First-principles data

Mg2Sc2Ni (space group I4/mmm) | OFR2 | electronic DOS in a window of about ±0.2 eV centered on the Fermi energy: 0.523 states/eV per atom